First-principles data

## quartz (SiO2) in No. 154, gallium substituting for silicon complexed with magnesium substituting for silicon, lowest-energy configuration for each charge state
DFT-r2SCAN results
remark: the pair may not be bound; not checked against measurements
charge-state -2 relaxation volume, Fermi level pinned to the valence band edge: 22.0 Å^3
V_rel (q = -2, EF = CBM): -7.8 Å^3